{"compound": "vacant Si site near the interface of SiO2 on 4H-SiC(1-100)", "system": "1.0 Å into the 4H-SiC from interface 1, at a site bonded to 3 C + 1 O, Fermi level at the VBM of 4H-SiC, against Si", "method": "r²SCAN", "remark": "one site in one model; the defect moves or rebonds away from this site; includes a wider rearrangement of the stack; not checked against measurements", "ΔEf, charge state +2 [eV]": 3.71, "ΔEf, charge state +1 [eV]": 4.37, "ΔEf, charge state 0 [eV]": 5.52, "ΔEf, charge state -1 [eV]": 7.33}